Calculated properties

crystal, symmetry, system, functional, remark, result
TiS₂ (titanium disulfide), Fm3̄m, -, PBEsol, doubtful, mean density of states in a window of roughly ±0.2 eV centred on EF 0.946 states/eV per atom
Au1 Pd1 Sn2, P3̄m1, lattice fixed to that of AuInSn₂, r2SCAN+rVV10, -, mean density of states in a window of roughly ±0.2 eV centred on EF 0.423 states/eV per atom; mean Fermi velocity ⟨vF⟩ 8.602 10⁵ m/s
Al8 Cu4 Th1, I4/mmm, -, PET-OMat-S (machine-learned potential), -, B0 101 GPa
S1 Sn1 Te1, P2₁/m, (010) plane strained biaxially by +2%, LDA, -, mean density of states in a window of roughly ±0.2 eV centred on EF 0.257 states/eV per atom